{"compound": "Sc2Ge3Br12", "space_group": "Pm", "method": "r²SCAN+rVV10", "density [g/cm^3]": 4.17, "energy relative to competing phases [meV/atom]": 17, "atomisation energy per atom [eV per atom]": 3.46}
{"compound": "hexagonal Mg2B3C3", "space_group": "P63/mcm, No. 193", "method": "r2SCAN meta-GGA", "density [g/cm^3]": 2.73, "energy relative to competing phases [meV/atom]": 70, "atomisation energy per atom [eV per atom]": 5.75, "DOS at the Fermi level [per eV per atom]": 0.11}
{"compound": "triclinic CsK6Lu7Hf5O24", "space_group": "P1, No. 1", "method": "r2SCAN meta-GGA", "density [g/cm^3]": 6.47, "energy relative to competing phases [meV/atom]": 49, "atomisation energy per atom [eV per atom]": 6.43}
{"compound": "hexagonal BaZnSi", "space_group": "P-6m2, No. 187", "method": "r2SCAN meta-GGA", "density [g/cm^3]": 4.78, "energy relative to competing phases [meV/atom]": -29, "atomisation energy per atom [eV per atom]": 3.19, "DOS at the Fermi level [per eV per atom]": 0.25}
{"compound": "triclinic BaGd12Cu3O23F", "space_group": "P1, No. 1", "method": "HSE06 hybrid DFT", "density [g/cm^3]": 7.65, "energy relative to competing phases [meV/atom]": 95}
{"compound": "tetragonal Rh3Cu2Al4", "space_group": "I4/mmm, No. 139", "method": "revTPSS", "density [g/cm^3]": 7.82, "DOS at the Fermi level [per eV per atom]": 0.24}
{"compound": "tetragonal Ta11W5Pb", "space_group": "P4/nmm, No. 129", "method": "r²SCAN+rVV10", "density [g/cm^3]": 17.03, "energy relative to competing phases [meV/atom]": 48, "atomisation energy per atom [eV per atom]": 8.07, "DOS at the Fermi level [per eV per atom]": 0.89}
{"compound": "trigonal BaLuHO2", "space_group": "P3221, No. 154", "method": "r2SCAN meta-GGA", "density [g/cm^3]": 7.27, "energy relative to competing phases [meV/atom]": 0, "atomisation energy per atom [eV per atom]": 5.57}
{"compound": "monoclinic Hf2TiO6", "space_group": "Cc, No. 9", "method": "r2SCAN meta-GGA", "density [g/cm^3]": 8.47, "atomisation energy per atom [eV per atom]": 7.43}
{"compound": "tetragonal La5AuTe4", "space_group": "I4/m, No. 87", "method": "r²SCAN+rVV10", "density [g/cm^3]": 7.05, "atomisation energy per atom [eV per atom]": 5.14, "DOS at the Fermi level [per eV per atom]": 0.413}
{"compound": "orthorhombic KAg2TaS4", "space_group": "Ama2, No. 40", "method": "r2SCAN meta-GGA", "density [g/cm^3]": 4.14, "energy relative to competing phases [meV/atom]": 18, "atomisation energy per atom [eV per atom]": 4.18}
{"compound": "triclinic Mg6PdTe35O78", "space_group": "P1, No. 1", "method": "r2SCAN meta-GGA", "density [g/cm^3]": 5.76, "energy relative to competing phases [meV/atom]": 24, "atomisation energy per atom [eV per atom]": 3.87}
{"compound": "monoclinic Ca2MoTc2O12", "space_group": "C2/c, No. 15", "method": "r2SCAN meta-GGA", "density [g/cm^3]": 3.87, "energy relative to competing phases [meV/atom]": 26, "atomisation energy per atom [eV per atom]": 5.52}
{"compound": "orthorhombic Ba4Sr2Mg2MnTiMo2O18", "space_group": "Immm, No. 71", "method": "r²SCAN+U", "density [g/cm^3]": 5.90, "energy relative to competing phases [meV/atom]": 34}
{"compound": "monoclinic Pb2SiO5", "space_group": "C2/c, No. 15", "method": "r2SCAN meta-GGA", "density [g/cm^3]": 7.75, "energy relative to competing phases [meV/atom]": 44, "atomisation energy per atom [eV per atom]": 4.86}
{"compound": "tetragonal Tm2CuAl", "space_group": "P4/mmm, No. 123", "method": "r2SCAN meta-GGA", "density [g/cm^3]": 8.49, "energy relative to competing phases [meV/atom]": 31, "DOS at the Fermi level [per eV per atom]": 0.57}